Computed values

With r²SCAN, we obtain for hexagonal V17ZrB36 (P6/mmm) a density ρ of 5.24 g/cm^3 and a signed distance to the hull of all other phases (positive above) of 20 meV atom⁻¹.

With r²SCAN, we obtain for orthorhombic PtRhSrSi (Cmcm) a density ρ of 8.88 g/cm^3, an E_coh per atom of 5.46 eV atom⁻¹ and a density of states at the Fermi level of 0.297 per eV per atom.

Calculations on monoclinic TaIn6Ni12Te12 (P2_1) with r²SCAN+rVV10 yield a density ρ of 8.02 g/cm^3, a signed distance to the hull of all other phases (positive above) of 109 meV atom⁻¹, an E_coh per atom of 3.84 eV atom⁻¹ and a density of states at the Fermi level of 0.72 per eV per atom.

With r²SCAN, we obtain for tetragonal Nb3Sb2 (I4/mmm) a density ρ of 8.28 g/cm^3, a signed distance to the hull of all other phases (positive above) of 152 meV atom⁻¹, an E_coh per atom of 5.09 eV atom⁻¹ and a density of states at the Fermi level of 0.49 per eV per atom.

Measurements on Be2Y2SiO7 (P-421m) find a density of 4280 kg/m³. Calculations on monoclinic Be2Y2SiO7 (C2/c) with r²SCAN yield a density ρ of 4.46 g/cm^3, a signed distance to the hull of all other phases (positive above) of 107 meV atom⁻¹ and an E_coh per atom of 6.71 eV atom⁻¹.

Calculations on tetragonal WNiZnO6 (P4_2nm) with r²SCAN+U yield a density ρ of 7.36 g/cm^3 and a signed distance to the hull of all other phases (positive above) of 167 meV atom⁻¹.

With r²SCAN+rVV10, we obtain for SnGe2S3 (Pmn21) a density ρ of 4.49 g/cm^3 and an E_coh per atom of 3.80 eV atom⁻¹.

In experiments on CrO2 (P42/mnm), the density is 4.89 g/cm³ (rutile, X-ray density) and the cohesive energy is 5.16 eV per atom. Calculations on rutile chromium dioxide with r²SCAN yield a density ρ of 4.94 g/cm^3, a signed distance to the hull of all other phases (positive above) of -26 meV atom⁻¹, an E_coh per atom of 5.24 eV atom⁻¹ and a density of states at the Fermi level of 0.14 per eV per atom.

With r²SCAN+rVV10, we obtain for tetragonal WAg4S5 (I-4) a density ρ of 5.84 g/cm^3, a signed distance to the hull of all other phases (positive above) of 115 meV atom⁻¹ and an E_coh per atom of 3.88 eV atom⁻¹.

Calculations on hexagonal SnIr2B (P-62m) with r²SCAN yield a density ρ of 14.21 g/cm^3, a signed distance to the hull of all other phases (positive above) of 48 meV atom⁻¹, an E_coh per atom of 6.14 eV atom⁻¹ and a density of states at the Fermi level of 0.24 per eV per atom.

Calculations on triclinic Ba15V32Sb2O128Se15 (P1) with r²SCAN yield a density ρ of 4.37 g/cm^3, a signed distance to the hull of all other phases (positive above) of 13 meV atom⁻¹ and an E_coh per atom of 5.35 eV atom⁻¹.

In experiments on ZnMoO4 (P-1), the density is 4.34 g/cm³. With r²SCAN+U+rVV10, we obtain for monoclinic zinc molybdate a density ρ of 5.79 g/cm^3 and a signed distance to the hull of all other phases (positive above) of -64 meV atom⁻¹.

Calculations on Bi2MgO6 (Pbcn) with r²SCAN yield a density ρ of 7.96 g/cm^3, a signed distance to the hull of all other phases (positive above) of 26 meV atom⁻¹ and an E_coh per atom of 3.97 eV atom⁻¹.

Calculations on rhombohedral Ga11Cu3Rh5 (R3m) with r²SCAN yield a density ρ of 8.65 g/cm^3, a signed distance to the hull of all other phases (positive above) of 23 meV atom⁻¹, an E_coh per atom of 4.14 eV atom⁻¹ and a density of states at the Fermi level of 0.21 per eV per atom.

Calculations on monoclinic V5KO8 (C2/m) with r²SCAN yield a density ρ of 4.26 g/cm^3, a signed distance to the hull of all other phases (positive above) of 54 meV atom⁻¹, an E_coh per atom of 5.88 eV atom⁻¹ and a density of states at the Fermi level of 0.22 per eV per atom.

With r²SCAN+U, we obtain for monoclinic Ti11ScCuO24 (P2_1/m) a density ρ of 3.98 g/cm^3.